Calculations on Pb₃ZnO₄ (P4mm) (+0.5% uniaxial strain parallel to [100]) with r2SCAN+rVV10 yield a volume of 17.9 Å³/atom. With DFT-PBE, we obtain for yttrium tantalate (YTaO₄) (P2₁) (+2.25% [001]/[010] shear strain) an effective mass of electrons of 1.34 m_0. Calculations on HfZr3N4 (P4/mmm) with MACE-MPA-0 (machine-learned potential) yield a volume of 12.1 Å³/atom. Calculations on a sheet of GeSb2Se2Te2 (+2.4% biaxial strain in its plane) with DFT-PBEsol yield an energy relative to the unstrained structure of 7.686 meV atom⁻¹ and a mean in-plane 2D stress (positive = tensile) of 2.589 N/m. With GLLB-SC, we obtain for Ge2Si (I-4m2) an effective mass of electrons of 0.22 m_0. Calculations on zinc-blende cadmium sulfide with DFT-PBE (remark: doubtful) yield a mean clamped-ion dielectric constant of 6.255 and a static refractive index n(0) averaged over directions of 2.501. Measurements on it find an electronic permittivity of 5.27 (zincblende) and a refractive index of 2.5 (hawleyite, at 589 nm). With PET-MAD-S 1.6+D3(BJ) (machine-learned potential), we obtain for ordered SnS₀.₅Se₁.₅ (P3̄m1) (P3̄m1 site ordering, fraction of unlike pairs = 25%) a volume of 25.2 Å³/atom. Calculations on Mg₃SeTe₂ (I4̄m2) with DFT-PBEsol yield a calculated direct band gap of 2.087 eV. With DFT-PBEsol, we obtain for MnFeNi6 (P4/mmm) (+1.5% biaxial strain in the (100) plane) a near-Fermi-level density of states (DOS, window half-width ≈ 0.2 eV) of 0.760 states/eV per atom, a degree of spin polarisation around E_F of -36.05 %, a maximum local spin moment of 3.234 μB, an energy relative to the unstrained structure of 3.968 meV atom⁻¹ and a mean in-plane stress σ_∥ (positive = tensile) of 3.776 GPa. Calculations on a sheet of SnSb2S2Te2 (+4% biaxial strain in its plane) with DFT-PBE (remark: doubtful) yield an EA of 5.06 eV. Calculations on InVP2Cl2 (Pm) (+0.5% biaxial strain in the (100) plane) with r2SCAN+rVV10 yield a magnetic moment of 0.33 μ_B/atom. With DFT-PBEsol, we obtain for V₂ZrN₃ (I4/mmm) a near-Fermi-level density of states (DOS, window half-width ≈ 0.2 eV) of 0.660 states/eV per atom.